Computed values

rev-vdW-DF2 gives ordered SnS0.5Se0.5 (Amm2, #38) ((001) in-plane biaxial strain of -0.5%) (remark: doubtful: the gap is so narrow that the bands may be inverted) a directional harmonic mean hole mass ⟨1/mh*⟩⁻¹ of 0.114 m0.

WC predicts that PbZnSSe (P3m1) (at 4 GPa) has a directional harmonic mean hole mass ⟨1/mh*⟩⁻¹ of 0.602 m0.

PBEsol predicts that YTaO4 (yttrium tantalate) (P-4m2, #115) (remark: doubtful) has a directional harmonic mean hole mass ⟨1/mh*⟩⁻¹ of 1.363 m0.

PBE+D3(BJ) gives In2GaAlO6 (R3) (remark: doubtful) a directional harmonic mean hole mass ⟨1/mh*⟩⁻¹ of 1.979 m0.